the gas-phase dissociation ZnCl2(PMe3) → ZnCl2 + PMe3 by ωB97M-V//ωB97X-D3(BJ) (remark: not checked against measurements) -> bond dissociation energy at 0 K 1.01 eV
vapor-phase elimination of atomic F from CF3CHFCF3 to give CF3CHCF3, parent molecule: 1,1,1,2,3,3,3-heptafluoropropane by B2GP-PLYP-D3(BJ)//ωB97X-D3(BJ) (remark: not checked against measurements) -> bond dissociation energy at 0 K 4.54 eV
gas-phase dissociation GeCl3(NHtBu) → GeCl2(NHtBu) + Cl by r2SCAN-D4//ωB97X-D3(BJ) (remark: not checked against measurements) -> bond dissociation energy at 0 K 3.71 eV
gas-phase dissociation BH2(OEt) → BH2 + OEt by PBE0-D3(BJ)//ωB97X-D3(BJ) (remark: not checked against measurements; a structure keeps a stray imaginary mode) -> bond dissociation energy at 0 K 5.77 eV